Q: What does BEEF-vdW on rev-vdW-DF2 geometries give for an ordered monolayer of the thiol C6H6S (R-SH → RS* + ½ H2, R = phenyl) on bare TiC(100) (3.06 molecules per nm², 2 per cell) (remark: not checked against measurements)?
A: The reaction energy per molecule (from the uncoated surface and the gas, negative if favourable) is -0.72 eV and the work function of the uncoated surface is 4.65 eV.

Q: What does r2SCAN+rVV10 on rev-vdW-DF2 geometries give for an ordered monolayer of the alkyne C20H38 (R-C≡CH → RCC* + ½ H2, R = octadecyl) on clean Co(0001) (areal density 3.81 nm⁻², 1-molecule supercell) (remark: not checked against measurements)?
A: The reaction energy per molecule (from the uncoated surface and the gas, negative if favourable) is -3.42 eV and the work function of the uncoated surface is 5.11 eV.